Calculated properties

Y4Ru3Ni [I4/mmm]
functional: PET-OMat-S (machine-learned potential)
remark: without LO-TO splitting
highest Γ-point phonon frequency: 216 1/cm

Fe₅CoPt₄ [Pmmm]
functional: PET-OMat-S (machine-learned potential)
remark: without LO-TO splitting
highest Γ-point phonon frequency: 260 1/cm